LAK on r2SCAN geometries gives an In atom (bonded to 6 O; 3.95 Å from the defect) at an O vacancy holding two H (charge 0; as two H on metals; the missing O was bonded to 2 In and 1 Zn; nearest metals In at 2.1 Å, In at 2.1 Å, Zn at 2.2 Å, In at 3.2 Å and Zn at 3.2 Å) in amorphous 5:1:3 indium-gallium-zinc oxide (remark: such values missed their lab check, which had only other elements; a learned potential made the glass) a quadrupole coupling constant C_Q of ¹¹⁵In of 147 MHz. HSE06 on r2SCAN geometries gives an In atom (with a share of the trapped electrons; neighbours O at 2.17 and 2.26 Å; nearest metal Zn at 3.33 Å; 3.12 Å from the defect) at interstitial H (charge -1; as a hydroxyl; nearest metals Ga at 2.5 Å, Zn at 2.7 Å, In at 2.8 Å, In at 3.1 Å and In at 3.1 Å) in low-density a-InGaZnO<sub>4</sub> (ρ = 4.75 g/cm³) (remark: such values missed their lab check, which had only other elements; a learned potential made the glass; metals trap two of the electrons, and in HSE06 such forms are almost never as stable as charge +1; includes a lasting rearrangement of the glass; the sign means little, as η is near 1) a quadrupole coupling constant C_Q of ¹¹⁵In of -332 MHz and a quadrupolar asymmetry of 0.96. HSE06 on r2SCAN geometries gives an In atom (bonded to 6 O; 3.57 Å from the defect) at an O vacancy holding two H (charge 0; as two H on metals; the missing O was bonded to 1 In and 2 Ga; nearest metals Ga at 1.8 Å, In at 2.1 Å, Ga at 2.5 Å, Zn at 3.3 Å and Ga at 3.4 Å) in amorphous In-Ga-Zn oxide (In:Ga:Zn = 2:3:1) (remark: such values missed their lab check, which had only other elements; a learned potential made the glass) a quadrupole coupling constant C_Q of ¹¹⁵In of 126 MHz. LAK on r2SCAN geometries gives an In atom (bonded to 5 O at 2.03 to 2.25 Å) in amorphous ternary oxide containing indium and gallium in a mole ratio of 3 to 1 (defect-free quenched configuration #3) (remark: such values missed their lab check, which had only other elements; a learned potential made the glass) a quadrupole coupling constant C_Q of ¹¹⁵In of 377 MHz. DFT-r2SCAN gives an In atom (bonded to 5 O; 2.75 Å from the defect) at interstitial H (charge -1; as a hydroxyl; nearest metals Ga at 2.4 Å, In at 2.7 Å, In at 2.7 Å, In at 2.8 Å and In at 2.8 Å) in amorphous 2:1:1 indium-gallium-zinc oxide (remark: such values missed their lab check, which had only other elements; a learned potential made the glass; metals trap two of the electrons, and in HSE06 such forms are almost never as stable as charge +1; the sign means little, as η is near 1) a quadrupole coupling constant C_Q of ¹¹⁵In of 253 MHz and a quadrupolar asymmetry of 0.94. LAK on r2SCAN geometries predicts that an In atom (bonded to 6 O at 2.11 to 2.33 Å) in amorphous In-Ga-Zn oxide (In:Ga:Zn = 3:1:1) (defect-free, quenched sample 4) (remark: such values missed their lab check, which had only other elements; a learned potential made the glass) has a quadrupole coupling constant C_Q of ¹¹⁵In of -182 MHz. HSE06 on r2SCAN geometries gives an In atom (bonded to 5 O at 2.06 to 2.22 Å) in amorphous 5:1:6 indium-gallium-zinc oxide (defect-free quenched configuration #3) (remark: such values missed their lab check, which had only other elements; a learned potential made the glass) a quadrupole coupling constant C_Q of ¹¹⁵In of 123 MHz. LAK on r2SCAN geometries predicts that an In atom (bonded to 5 O; 3.65 Å from the defect) at an O vacancy (charge 0; the missing O was bonded to 2 In, 1 Ga and 1 Zn; nearest metals Zn at 1.8 Å, In at 1.8 Å, Ga at 2.3 Å, In at 2.6 Å and Zn at 3.3 Å) in amorphous 1:3:6 indium-gallium-zinc oxide (remark: such values missed their lab check, which had only other elements; a learned potential made the glass; it may ionize in a larger cell) has a quadrupole coupling constant C_Q of ¹¹⁵In of 218 MHz. HSE06 on r2SCAN geometries gives an In atom (bonded to 5 O; 3.60 Å from the defect) at an O vacancy holding one H (charge +1; as H on metal; the missing O was bonded to 1 Ga and 3 Zn; nearest metals Ga at 1.7 Å, Zn at 1.9 Å, Zn at 2.5 Å, Zn at 2.6 Å and Zn at 3.2 Å) in amorphous 1:1:4 indium-gallium-zinc oxide (remark: such values missed their lab check, which had only other elements; a learned potential made the glass; includes a lasting rearrangement of the glass) a quadrupole coupling constant C_Q of ¹¹⁵In of 175 MHz. LAK on r2SCAN geometries predicts that an In atom (bonded to 5 O; 3.57 Å from the defect) at an O vacancy holding one H (charge +1; as H on metal; the missing O was bonded to 3 In and 1 Ga; nearest metals Ga at 1.9 Å, In at 2.2 Å, In at 2.4 Å, In at 2.5 Å and Ga at 3.4 Å) in amorphous 2:1:2 indium-gallium-zinc oxide (remark: such values missed their lab check, which had only other elements; a learned potential made the glass) has a quadrupole coupling constant C_Q of ¹¹⁵In of -182 MHz. LAK on r2SCAN geometries gives an In atom (bonded to 6 O; 3.56 Å from the defect) at an O vacancy (charge 0; the missing O was bonded to 3 In; nearest metals In at 1.6 Å, In at 2.0 Å, In at 2.3 Å, In at 3.6 Å and In at 3.6 Å) in amorphous ternary oxide containing indium and zinc in a mole ratio of 2 to 1 (remark: such values missed their lab check, which had only other elements; a learned potential made the glass; it may ionize in a larger cell) a quadrupole coupling constant C_Q of ¹¹⁵In of -322 MHz. HSE06 on r2SCAN geometries gives an In atom (bonded to 6 O; 2.61 Å from the defect) at interstitial H (charge +1; as a hydroxyl; nearest metals Zn at 2.5 Å, In at 2.6 Å, In at 2.6 Å, Zn at 2.6 Å and Zn at 2.9 Å) in amorphous In-Zn oxide (In:Zn = 1:1) (remark: such values missed their lab check, which had only other elements; a learned potential made the glass; includes a lasting rearrangement of the glass) a quadrupole coupling constant C_Q of ¹¹⁵In of -191 MHz. DFT-r2SCAN gives an In atom (neighbours O at 2.04, 2.08, 2.19, 2.19 and 2.33 Å; nearest metal In at 3.17 Å; 2.91 Å from the defect) at interstitial H (charge +1; as a hydroxyl; nearest metals In at 2.6 Å, In at 2.8 Å, In at 2.9 Å, In at 3.2 Å and In at 3.3 Å) in amorphous In2O3 (remark: such values missed their lab check, which had only other elements; a learned potential made the glass; the sign means little, as η is near 1) a quadrupole coupling constant C_Q of ¹¹⁵In of -233 MHz and a quadrupolar asymmetry of 0.98. HSE06 on r2SCAN geometries gives an In atom (bonded to 5 O; to 6 O without the defect; 2.51 Å from the defect) at an O vacancy holding one H (charge +1; as H on metal; the missing O was bonded to 1 In, 1 Ga and 2 Zn; nearest metals Zn at 1.8 Å, Zn at 2.1 Å, In at 2.5 Å, Ga at 2.9 Å and Zn at 3.4 Å) in amorphous In-Ga-Zn oxide (In:Ga:Zn = 4:2:3) (remark: such values missed their lab check, which had only other elements; a learned potential made the glass; the sign means little, as η is near 1) a quadrupole coupling constant C_Q of ¹¹⁵In of -177 MHz. LAK on r2SCAN geometries gives an In atom (bonded to 6 O; to 5 O without the defect; 3.45 Å from the defect) at interstitial H (charge -1; as H on metal; nearest metals Zn at 1.7 Å, Zn at 1.7 Å, In at 3.0 Å, In at 3.2 Å and Ga at 3.3 Å) in amorphous 3:1:2 indium-gallium-zinc oxide (remark: such values missed their lab check, which had only other elements; a learned potential made the glass; the structure isn't a minimum in HSE06; usually not the lowest form at this charge; includes a lasting rearrangement of the glass) a quadrupole coupling constant C_Q of ¹¹⁵In of 82 MHz. LAK on r2SCAN geometries gives an In atom (bonded to 5 O; to 6 O without the defect; 2.10 Å from the defect) at an O vacancy (charge +2; the missing O was bonded to 2 In and 2 Zn; nearest metals In at 2.1 Å, Zn at 2.6 Å, Zn at 2.6 Å, In at 2.7 Å and Zn at 3.2 Å) in amorphous ternary oxide containing indium and zinc in a mole ratio of 1 to 3 (remark: such values missed their lab check, which had only other elements; a learned potential made the glass; includes a lasting rearrangement of the glass) a quadrupole coupling constant C_Q of ¹¹⁵In of -270 MHz. HSE06 on r2SCAN geometries predicts that an In atom (bonded to 5 O; 2.26 Å from the defect) at an O vacancy (charge +2; the missing O was bonded to 3 In; nearest metals In at 1.7 Å, In at 2.3 Å, In at 2.4 Å, In at 3.1 Å and In at 3.3 Å) in amorphous 10:1:1 indium-gallium-zinc oxide (remark: such values missed their lab check, which had only other elements; a learned potential made the glass; includes a lasting rearrangement of the glass) has a quadrupole coupling constant C_Q of ¹¹⁵In of 250 MHz. HSE06 on r2SCAN geometries gives an In atom (bonded to 5 O; 2.77 Å from the defect) at interstitial H (charge +1; as a hydroxyl; nearest metals Zn at 2.2 Å, Zn at 2.5 Å, In at 2.6 Å, In at 2.8 Å and In at 2.8 Å) in amorphous 1:1:2 indium-gallium-zinc oxide (remark: such values missed their lab check, which had only other elements; a learned potential made the glass) a quadrupole coupling constant C_Q of ¹¹⁵In of -304 MHz. HSE06 on r2SCAN geometries predicts that an In atom (bonded to 5 O; 3.99 Å from the defect) at interstitial H (charge -1; as a hydroxyl; nearest metals Zn at 2.5 Å, Zn at 2.5 Å, Zn at 2.5 Å, Ga at 3.2 Å and Ga at 3.2 Å) in amorphous In-Ga-Zn oxide (In:Ga:Zn = 1:2:1) (remark: such values missed their lab check, which had only other elements; a learned potential made the glass; metals trap two of the electrons, and in HSE06 such forms are almost never as stable as charge +1; includes a lasting rearrangement of the glass) has a quadrupole coupling constant C_Q of ¹¹⁵In of -141 MHz. HSE06 on r2SCAN geometries predicts that an In atom (bonded to 6 O; 2.86 Å from the defect) at interstitial H (charge -1; as H on metal; nearest metals Ga at 1.7 Å, Ga at 2.2 Å, In at 2.3 Å, In at 2.9 Å and Ga at 3.1 Å) in amorphous ternary oxide containing indium and gallium in a mole ratio of 1 to 1 (remark: such values missed their lab check, which had only other elements; a learned potential made the glass; usually not the lowest form at this charge; includes a lasting rearrangement of the glass) has a quadrupole coupling constant C_Q of ¹¹⁵In of 270 MHz.